{"formula": "Ti3SnO", "sg": "Pm-3m", "xc": "DFT-r2SCAN", "remark": "doubtful", "volume [Å3/atom]": 15.0}
{"formula": "ordered SnS0.5Se1.5", "sg": "No. 25", "xc": "rVV10", "volume [Å3/atom]": 28.2}
{"formula": "monoclinic ferrocene (C10H10Fe)", "case": "at 2 GPa", "xc": "r2SCAN+D3(BJ)", "volume [Å3/atom]": 7.9}
{"formula": "MnCrV2", "sg": "No. 123", "xc": "PET-OMat-S (machine-learned potential)", "volume [Å3/atom]": 12.1}
{"formula": "Ca5PdAg4", "sg": "P4/mmm", "case": "+1% uniaxial strain along [100]", "xc": "DFT-PBEsol", "volume [Å3/atom]": 23.5}
{"formula": "Co3Fe", "sg": "No. 139", "xc": "DFT-r2SCAN", "volume [Å3/atom]": 11.1}
{"formula": "GaVSe4", "sg": "P21212", "xc": "PET-OMat-S (machine-learned potential)", "volume [Å3/atom]": 21.4}
{"formula": "Pb4MgSSe4", "sg": "No. 87", "case": "-0.5% biaxial strain in the (001) plane", "xc": "DFT-r2SCAN", "volume [Å3/atom]": 27.1}
{"formula": "Sn3TaS7Te", "sg": "No. 156", "xc": "rev-vdW-DF2", "volume [Å3/atom]": 22.4}
{"formula": "CaPtSn", "sg": "P213", "xc": "DFT-PBEsol", "volume [Å3/atom]": 25.5}
{"formula": "germanium ditelluride", "sg": "No. 140", "xc": "DFT-HSE06", "volume [Å3/atom]": 27.7}
{"formula": "Mo3V4", "sg": "No. 139", "xc": "N12", "volume [Å3/atom]": 14.0}